## C_O close to the interface of the a-SiO2/a-InGaZnO4 heterostructure, model no. 2, distance from interface 1 into the amorphous InGaZnO4: 2.0 Å
DFT-r2SCAN results
remark: one site in one model; one charge is only metastable; the glass itself may hold the carrier; includes a wider rearrangement of the stack; an unsure charge correction; the same calculation in HSE06 missed its lab check
ε(+4/+3) − E_VBM, a-InGaZnO4: 2.02 eV
ε(+4/+1) − E_VBM, a-InGaZnO4: 1.78 eV

## C on O's site with added F near the interface of amorphous Al2O3 on amorphous InGaZnO4, 1.2 Å into the amorphous InGaZnO4 from interface 1
DFT-HSE06 results
remark: one site in one model; one charge is only metastable; the glass itself may hold the carrier; includes a wider rearrangement of the stack; this method missed its lab check
ε(+2/+1) − E_VBM, a-InGaZnO4: 2.74 eV